First-principles data

Q: What does PBE give for Sn3SiO8 (space group Cmmm) (at 20 GPa)?
A: The longest Sn–X distance (X = first-shell neighbor) is 2.063 Å and the dilatation ΔV/V is -8.076 %.

Q: What does MACE-MPA-0 (machine-learned potential) give for barium manganese arsenide (space group I4/mmm) (under 20 GPa pressure)?
A: The mean atomic volume is 17 Å³ per atom.

Task: estimate the HSE06@PBE result for cesium silver indium chloride double perovskite (uniaxial strain ε = +1% along [111]).
Answer: calculated minimum direct band gap 2.260 eV

Task: estimate the MACE-MPA-0 (machine-learned potential) result for Al2YTiO6 (space group P4/mmm).
Answer: wavenumber of the lowest-lying optical phonon at the Brillouin zone centre (negative if imaginary) -283.8 1/cm

Task: estimate the PBE0 result for LuYCl6 (space group C2) (uniaxial strain ε = -1% along [100]).
Answer: calculated minimum direct band gap 6.874 eV

Task: estimate the PBEsol result for Ti3SnS8 (space group P-4).
Answer: heat of formation -0.9 eV/atom

Q: What does RPBE give for Pd2GeSi (space group Pmn21)?
A: The density of electronic states g(E) within roughly 0.2 eV on either side of the Fermi level is 0.311 states/eV per atom.

Task: estimate the r2SCAN result for Al2GaInSe6 (space group Cm).
Answer: CBM effective mass 0.28 m0

Task: estimate the revPBE result for Cu3IrN (space group Pm-3m).
Answer: heat of formation 0.6 eV/atom

Task: estimate the PET-OMat-S (machine-learned potential) result for HgCd2Mg2Te5 (space group P3m1).
Answer: mean atomic volume 36 Å³ per atom

Task: estimate the PBEsol result for VTa3O10 (space group Amm2) (remark: doubtful).
Answer: CBM effective mass 1.31 m0

Q: What does PBEsol give for Cu2Th (space group P6/mmm)?
A: The a-axis length is 4.347 Å, the cell length c is 3.407 Å, the density is 10.70 g cm⁻³ and the average nearest-neighbour interatomic distance is 2.684 Å.
When Cu2Th (P6/mmm) is measured, a = 4.35, c = 3.47 Å (AlB2 type (C32), X-ray powder diffraction).